{"formula": "Si(001)-(2×1):H at −3.0% in-plane strain", "case": "neutral Ga atom on Si's site, calculated in a cell of 2.22 square nanometers", "xc": "HSE06-D3(BJ)//r2SCAN+rVV10", "remark": "its electronic state is in doubt; its k-points omit Γ, so the gap may be too wide", "computed gap of the thin slab with its surface states (with Ga in the top atomic layer) [eV]": 0.45, "highest occupied level of the slab (with Ga in the top atomic layer, relative to vacuum) [eV]": -5.21, "lowest unoccupied level of the slab (with Ga in the top atomic layer, relative to vacuum) [eV]": -4.76, "computed gap of the thin slab with its surface states (with Ga in the second atomic layer) [eV]": 0.27, "highest occupied level of the slab (with Ga in the second atomic layer, relative to vacuum) [eV]": -5.11, "lowest unoccupied level of the slab (with Ga in the second atomic layer, relative to vacuum) [eV]": -4.84}
{"formula": "unmodified iridium (111)", "case": "ordered monolayer of the amine C10H6F17N (R-NH2 → RNH2*, R = 1H,1H,2H,2H-perfluorodecyl), 2.24 molecules/nm², 1 per cell", "xc": "rev-vdW-DF2", "remark": "not checked against measurements", "work function of the uncoated surface [eV]": 5.79}
{"formula": "Al3Sc", "sg": "Pm-3m, no. 221", "case": "L1_2 structure, at 2 GPa hydrostatic tension, uniaxial tension along [111], other stresses relaxed, stress and strain measured from the hydrostatically stretched state", "xc": "DFT-r2SCAN", "strain enthalpy (at 15% tensile strain) [meV/atom]": 143.8, "strain enthalpy (at 17.5% tensile strain) [meV/atom]": 181.1, "strain enthalpy (at 20% tensile strain) [meV/atom]": 218.5, "strain enthalpy (at 22.5% tensile strain) [meV/atom]": 255.5}
{"formula": "Ag at the (11-23)[1-100] symmetric tilt grain boundary in hcp Ru", "case": "on Ru sites, solute coverage 1.21 atoms/nm²", "xc": "r2SCAN + Landauer transport", "remark": "this method missed its lab check on pure metals' clean boundaries; may not be converged", "specific resistance added to the clean boundary's [fΩ m²]": 0.019, "specific resistance [fΩ m²]": 0.669, "mean electron reflection probability [%]": 53.8, "Landauer conductance per area [×10¹⁵ S/m²]": 0.8046}
{"formula": "amorphous indium gallium zinc oxide with an atomic ratio of In:Ga:Zn = 1:4:1", "case": "Ga atom (bonded to 4 O at 1.81 to 1.92 Å) (the higher in coupling of 2 such), quenched sample no. 3, free of defects", "xc": "r2SCAN with semicore states", "remark": "such values missed their lab check; a learned potential made the glass", "quadrupole coupling C_Q of ⁷¹Ga [MHz]": 27.9}
{"formula": "the reaction Cu(hfac)(cod)* → Cu(cyclo[CH2CH2CHCHCH2CHCHCH])(hfac)* + H* on Al-terminated θ-CuAl2(001) precovered with 3.8 C2H5 per nm²", "case": "1.83 nm² cell, cod: 1,5-cyclooctadiene, hfac: hexafluoroacetylacetonate", "xc": "RPBE//rev-vdW-DF2", "remark": "the surface itself rearranges; the layer rearranges into a higher form than its reference, and a lower one may exist", "energy of the transition state relative to the gas-phase reactant [eV]": 2.70}
{"formula": "ferromagnetic Ni(100) with one Ni atom at a depth of 5.2 Å replaced by Rh", "xc": "BEEF-vdW on rescaled rev-vdW-DF2 geometries", "remark": "the same calculation in rev-vdW-DF2 missed its lab check on pure metals", "substitution energy (Rh taken from solid Rh, Ni returned to ferromagnetic solid Ni) [eV]": 0.11}
{"formula": "reactant complex of the gas-phase protolysis SiH(N(CH3)2)3 + HCl → SiHCl(N(CH3)2)2 + HN(CH3)2", "case": "spin singlet", "xc": "PBE0-D3(BJ)//ωB97X-D3(BJ)", "remark": "not checked against measurements", "enthalpy at 298 K relative to the separated reactants [kJ/mol]": -46.6}
{"formula": "hydroxylated m-HfO2(001) with 7.6 bridging OH/nm²", "case": "band of the antisymmetric Hf-O stretch of O bonded to three Hf (the 2nd highest in wavenumber of 3 such; one mode per cell) at the reacting site before the step O-H* + (O)2HfCl2* → (O)3HfCl* + HCl (earlier: HfCl4 binds at O-H and loses Cl as HCl, then the grafted group loses Cl as HCl to another O-H; one surface proton had also moved), cell covering 1.1 square nanometres", "xc": "DFT-PBEsol", "mean length of the stretching bonds [Å]": 2.037}
{"formula": "In2O3 in the amorphous phase", "case": "O atom (bonded to 4 In; 2.56 Å from the defect) at an O vacancy with one H 2.8 Å away (charge -1; as H on metal; the missing O was bonded to 4 In; the metals nearest to the vacant site are In at 1.8 Å, In at 2.1 Å, In at 2.1 Å, In at 2.6 Å and In at 3.7 Å)", "xc": "HSE06 on r2SCAN geometries", "remark": "such values missed their lab check; a learned potential made the glass; it may ionize in a larger cell; metals trap two of the electrons, and in HSE06 such forms are almost never as stable as charge +1", "quadrupole coupling C_Q of ¹⁷O [MHz]": -3.39}
{"formula": "Ru(CH3CH(CH2)CH3)F4 adsorbed on Al/Ru-terminated RuAl(110)", "xc": "rev-vdW-DF2", "remark": "some starts fell apart, so it may be short-lived", "shortest bond from adsorbate Ru to surface Ru [Å]": 2.41, "shortest bond from adsorbate Ru to surface Al [Å]": 3.13, "shortest bond from adsorbate F to surface Al [Å]": 1.82, "Ru-C bond length within the adsorbate [Å]": 2.08, "longest C-C bond length within the adsorbate [Å]": 1.53, "longest Ru-F bond length within the adsorbate [Å]": 2.16}
{"formula": "orthorhombic Hf0.5Zr0.5O2 between TiN(111) electrodes with 5.6 more O per nm²", "case": "interstitial N (1.4 Å outside the electrode's outer plane that the polarization points away from; nearest its centre are N at 0.0 Å, Ti at 2.0 Å and Ti at 2.1 Å) in a stack", "xc": "PBEsol on r2SCAN geometries", "remark": "atoms' shifts narrowly missed their lab check; one small model of the interface; the oxide has a head-to-head domain wall; includes a wider rearrangement of the stack; atoms move off their sites", "initial-state N 1s binding-energy shift caused by the defect (one atom 2.8 Å from the defect's centre) [eV]": -0.02, "initial-state O 1s binding-energy shift caused by the defect (one atom 2.9 Å from the defect's centre) [eV]": -0.26, "initial-state O 1s binding-energy shift caused by the defect (mean over 3 atoms 3.0 Å from the defect's centre) [eV]": -0.14, "initial-state N 1s binding-energy shift caused by the defect (one atom 3.0 Å from the defect's centre) [eV]": 0.02, "initial-state O 1s binding-energy shift caused by the defect (one atom 3.1 Å from the defect's centre) [eV]": -0.14, "initial-state N 1s binding-energy shift caused by the defect (one atom 3.2 Å from the defect's centre) [eV]": -0.07}
{"formula": "ferroelectric Pca2_1 Hf0.5Zr0.5O2(001) film sandwiched between Ta-terminated TaN(111) electrodes under short-circuit conditions", "case": "8 cation layers thick, ordered alloy, rock-salt TaN strained to match the film, abrupt interfaces, single domain, polarization referenced to cubic fluorite, 1/2 extra O per outermost cation at the top interface, polarization pointing toward that interface", "xc": "PBEsol on r2SCAN+rVV10 geometries", "remark": "not checked against measurements; an electrode reconstructed; an electrode reconstructed in the reference capacitor; includes any change in the interface's reconstruction", "energy change from the stoichiometric interface (relative to O2 at 0 K, uncorrected) [eV per O added]": -4.49}
{"formula": "the reaction SiHF* → SiH* + F* on Si-terminated HfSi(210) (axes b < c < a)", "xc": "rev-vdW-DF2", "F-Si distance in the transition state (breaking bond) [Å]": 2.27, "magnitude of the transition state's imaginary frequency (rigid slab) [cm-1]": 133, "net Bader charge on the adsorbate in the transition state [e]": -0.73, "zero-point correction to the forward barrier [eV]": -0.02}
{"formula": "inward hopping of H at the Rh (100) facet", "case": "most weakly bound atom of a 15.5 atoms/nm² H adlayer (9 per cell), the rest remaining adsorbed, from its most stable subsurface site within 2.15 Å of the surface to its most stable site at a depth of 2.15–4.3 Å", "xc": "r2SCAN+rVV10 on rescaled rev-vdW-DF2 geometries", "remark": "not checked against measurements", "overall barrier (without zero-point energy) [eV]": 0.37}
{"formula": "amorphous In-Ga-Zn oxide (In:Ga:Zn = 3:2:1)", "case": "In atom (bonded to 6 O at 2.10 to 2.26 Å), defect-free, quenched sample 7", "xc": "r2SCAN with semicore states", "remark": "such values missed their lab check, which had only other elements; a learned potential made the glass", "quadrupole coupling C_Q of ¹¹⁵In [MHz]": 184}
{"formula": "entrance-channel complex of the gas-phase RhF6 + CH3CH2OH → Rh(CH3CH2O)F5 + HF protolysis", "case": "on the quartet potential energy surface", "xc": "ωB97X-D3(BJ)", "Rh-F distance (bond that the reaction breaks) [Å]": 2.02, "Rh-F Mayer bond order (bond that the reaction breaks)": 0.41, "H-O distance (bond that the reaction breaks) [Å]": 1.23, "H-O Mayer bond order (bond that the reaction breaks)": 0.48, "Rh-O distance (bond that the reaction forms) [Å]": 3.71, "Rh-O Mayer bond order (bond that the reaction forms)": 0.00}
{"formula": "cleavage of SiH2Cl2* into SiHCl2* and H* on NiSi(111) with Ni/Si termination and 1.9 preadsorbed Cp per nm²", "case": "1.54 nm² of surface per periodic cell", "xc": "harmonic transition-state theory on rev-vdW-DF2", "remark": "this method missed its lab check on clean surfaces' barriers; getting through the layer probably has a higher barrier; no saddle, as the path falls straight to the products", "log10 of the backward rate constant in s⁻¹ (300 °C, per site at unit coverages)": 0.6, "log10 of the reaction probability per collision from the gas (300 °C, if the layer doesn't block it)": -0.4}
{"formula": "reaction Al(N(CH3)2)2(iPr-amd)* → Al(N(CH3)2)2* + iPr-amd* on Al-terminated Ni2Al3(10-11)", "case": "iPr-amd: N,N'-diisopropylacetamidinate", "xc": "harmonic transition-state theory on optB88-vdW//rev-vdW-DF2", "remark": "the same calculation in rev-vdW-DF2 missed its lab check on barriers", "log10 of the forward rate constant in s⁻¹ (200 °C)": -0.1, "log10 of the forward rate constant in s⁻¹ (300 °C)": 2.2, "log10 of the forward rate constant in s⁻¹ (400 °C)": 3.8, "log10 of the backward rate constant in s⁻¹ (300 °C, per site at unit coverages)": -5.0, "log10 of the reaction probability per collision from the gas (300 °C)": 0.0}
{"formula": "reaction Ta((CH3)3CN)(N(CH3)2)2(NH)* → Ta((CH3)3CN)(N(CH3)2)(NH)* + N(CH3)2* on N-terminated ε-TaN(10-11)", "xc": "harmonic transition-state theory on r2SCAN+rVV10//rev-vdW-DF2", "remark": "the same calculation in rev-vdW-DF2 missed its lab check on barriers", "log10 of the forward rate constant in s⁻¹ (200 °C)": 6.5, "log10 of the forward rate constant in s⁻¹ (300 °C)": 7.4, "log10 of the forward rate constant in s⁻¹ (400 °C)": 8.1, "log10 of the backward rate constant in s⁻¹ (300 °C, per site at unit coverages)": -5.6}
{"formula": "one Cl atom on free-standing graphene with a divacancy whose 4 rim atoms are replaced by O", "xc": "r2SCAN+rVV10", "remark": "bonds of the sheet break open; the atom probably desorbs more easily than it passes", "zero-point correction to the barrier to pass through the sheet from where it lands [eV]": 0.01}
{"formula": "AlN", "case": "complex of a N monovacancy and Y at the Al position (VN–YAl), charge +2, spin 1/2, about Cs symmetry, nucleus: Y with 4 N at 2.14 to 2.83 Å, part of the defect, 3.16 Å from the atom with the most spin", "xc": "DFT-HSE06", "net spin on the atom (in its Voronoi cell) [electrons]": 0.206, "net s spin on the atom (in its PAW sphere) [electrons]": 0.018, "net p spin on the atom (in its PAW sphere) [electrons]": 0.072, "net d spin on the atom (in its PAW sphere) [electrons]": 0.072, "net f spin on the atom (in its PAW sphere) [electrons]": 0.002}
{"formula": "the second transition state in the aqueous oxidation of the Si-Si bond of SiF2-Si on an edge of a ten-atom cage cut from silicon and capped with H, as on a (100) face (a cluster model of silicon) by peracetic acid with HF", "case": "3 further explicit waters, etchant at 1 mol/L, its parts already together, multistep oxidation; at this point: Si-O forms, Si-Si breaks, O-O breaks and 2 H transfers", "xc": "B3LYP-D4/C-PCM", "Si-Si distance (bond to the leaving group) [Å]": 2.435, "magnitude of the imaginary frequency [cm-1]": 401}
{"formula": "perovskite SrHfO3:K with 2 K on Sr sites and 1 O vacancy in a 8-formula-unit supercell", "case": "unstressed, most stable arrangement identified, Pm space group", "xc": "DFT-PBEsol", "remark": "not checked against measurements", "computed band gap [eV]": 2.77}
{"formula": "clean In0.5Ga0.5As(110) slab", "case": "Cl atom (in Cl5Si2; bonded to Si; one of 5 alike) of reacted Si2Cl6 (split into Cl5Si2 (on As) and Cl (on Ga)), areal coverage of 0.69 per square nanometer", "xc": "HSE06 ΔSCF on r2SCAN+rVV10 geometries", "remark": "its lab check passed, but had no case like this; the alloy is an ordered stand-in; other products may be lower", "core-level Cl 2p3/2 binding energy (from the vacuum level of the adsorbate-free surface, calibrated to one measured line) [eV]": 205.14}
{"formula": "AlAs", "case": "Zn at the Al position (ZnAl), charge -1, atom: As with 3 Al at 2.43 Å and 1 Zn at 2.46 Å, 2.5 Å from the defect", "xc": "HSE06 ΔSCF on r2SCAN geometries", "remark": "such values missed their lab check; one k-point can split like atoms by about 0.3 eV", "core-level As 3d binding-energy shift (relative to the perfect crystal) [eV]": -0.64}
{"formula": "the reaction CH2CNH* → CH2CN* + H* on Hf/N-terminated HfN(100)", "xc": "harmonic transition-state theory on optB88-vdW//rev-vdW-DF2", "remark": "the same calculation in rev-vdW-DF2 missed its lab check on barriers", "log10 of the forward rate constant in s⁻¹ (200 °C)": 3.1, "log10 of the forward rate constant in s⁻¹ (300 °C)": 4.9, "log10 of the forward rate constant in s⁻¹ (400 °C)": 6.2, "log10 of the backward rate constant in s⁻¹ (300 °C, per site at unit coverages)": -1.9, "log10 of the reaction probability per collision from the gas (300 °C)": 0.0}
{"formula": "Cu(100) (clean surface)", "case": "C atom (in C2H6Al; bonded to 3 H and Al) of the adsorbed product of the step AlMe3 → AlMe2* + Me*, areal coverage of 0.99 per square nanometer", "xc": "RPBE ΔSCF on r2SCAN+rVV10 geometries", "remark": "not checked against measurements; the product may have lower forms", "core-level C 1s binding-energy shift (relative to C bonded to 3 H and Al in gaseous AlMe3, after adding the adsorbate-free surface's work function) [eV]": -1.69}
{"formula": "H2O* → OH* + H* on ethylbenzene-precovered Mo(110) (1.7 molecules/nm²)", "case": "1.75 nm² cell, PhEt: ethylbenzene", "xc": "r2SCAN+rVV10//rev-vdW-DF2", "remark": "the same calculation in rev-vdW-DF2 missed its lab check on clean surfaces' barriers; the search may have missed a lower arrangement of the layer; the clean surface's cell may differ in width", "energy of the transition state less that on the clean surface, both relative to the gas [eV]": 0.26}
{"formula": "aqueous cleavage of the Si-P bond of SiH2(OH)-PH2 (a cluster model of phosphorus-doped silicon) by water (helped by NH3)", "case": "3 additional explicit water molecules, 1 M etchant, associative mechanism", "xc": "ωB97M-V/SMD//B3LYP-D4", "remark": "this method missed its lab check", "electronic energy of the reactant complex relative to the separated reactants [kJ/mol]": -41.6, "electronic energy of the first transition state relative to the separated reactants (Si-O forms and H transfer) [kJ/mol]": -4.9, "electronic energy of the first intermediate relative to the separated reactants (adduct) [kJ/mol]": -28.7, "electronic energy of the second transition state relative to the separated reactants (Si-P breaks) [kJ/mol]": -20.5, "electronic energy of the second intermediate relative to the separated reactants (with the bond broken and a new group on the center) [kJ/mol]": -46.3, "electronic energy of the third transition state relative to the separated reactants (H transfer) [kJ/mol]": -28.0}
{"formula": "OZn", "case": "B at the O position (BO)", "xc": "DFT-r2SCAN", "Bader charge of the B atom (defect charge +5) [e]": 2.41}
{"formula": "amorphous Ga-Zn mixed oxide with a molar Ga-to-Zn ratio of 1:5", "case": "O atom (bonded to 1 Ga and 3 Zn; 2.89 Å from the defect) at interstitial H (charge +1; as a hydroxyl; nearest metals Ga at 2.4 Å, Zn at 2.4 Å, Zn at 2.5 Å, Ga at 2.6 Å and Zn at 2.7 Å)", "xc": "HSE06 on r2SCAN geometries", "remark": "such values missed their lab check; a learned potential made the glass; the sign means little, as η is near 1", "quadrupole coupling C_Q of ¹⁷O [MHz]": -3.20}